Calculations on Cs2HgPb (I-42d) with DFT (r2SCAN) yield a formation energy of -0.28 eV per atom. With r²SCAN+rVV10, we obtain for the silicon(IV) fluoride (110) surface (I-43m) a surface energy of 0.11 J/m². With DFT (r2SCAN), we obtain for RbLuSb2O7 (Ima2) a density of 6.96 g/cm³ and a cohesive energy of 4.89 eV/atom. With DFT (r2SCAN), we obtain for Ni3Fe5AlCr3O15N (Cm) a formation energy of -1.85 eV per atom. With DFT (r2SCAN), we obtain for YCo3Ti2N4 (C2/m) an energy above competing phases of 110 meV/atom, a cohesive energy of 5.78 eV/atom and a states at Fermi level of 0.30 per eV per atom. With DFT (PBEsol), we obtain for UOs3B (Pm-3m) a shear modulus of 118 GPa and a Young's modulus of 313 GPa. Calculations on LiZnCo4Mo2N8 (P-42m) with DFT (r2SCAN) yield a volume of 11.4 Å³ per atom. Calculations on Ge2MoN4 (Imma) with DFT (r2SCAN) yield a formation energy of -0.06 eV per atom. Calculations on Bi2Mn2O3S2 (I-4m2) with r²SCAN+rVV10 (remark: with spin-orbit coupling) yield an energy above competing phases of 115 meV/atom. With r²SCAN+rVV10, we obtain for MoPt3P5 (Pnma) a magnetic moment of 0.00 μB per atom. Calculations on SrIrO4 (Pbcm) with DFT (r2SCAN) yield a bulk modulus of 131 GPa. Calculations on Mo3Te5 (Pm) with r²SCAN+rVV10 yield a calculated band gap of 0.08 eV. With DFT (r2SCAN), we obtain for SrAlC2 (R-3m) a density of 3.64 g/cm³, an energy above competing phases of 113 meV/atom and a cohesive energy of 5.24 eV/atom. With DFT (r2SCAN), we obtain for GeTaN3 (Cc) a volume of 16.2 Å³ per atom. Calculations on TaCO4 (C2/m) with r²SCAN+rVV10 yield a magnetic moment of 0.00 μB per atom. Calculations on Pd3Au5 (P-6m2) with a learned potential, Reuss's bound at 300 K, on a structure that the potential relaxed and DFT didn't yield a Reuss bulk modulus at 300 K by a learned potential of 175.2 GPa.